DFT results

## Cu$_2$HgSnS$_2$Te$_2$ (Fmm2)
PET-MAD-S 1.6 (machine-learned potential) results
volume: 25.6 Å³/atom

## Ge5C (P3m1)
vdW-DF2 results
volume: 22.0 Å³/atom

## Zr$_2$AlC MAX phase (P6$_3$/mmc)
r2SCAN meta-GGA results
volume: 17.4 Å³/atom

## K$_3$Cl$_2$Br (P$\bar{3}$m1)
DFT (PBEsol) results
volume: 31.6 Å³/atom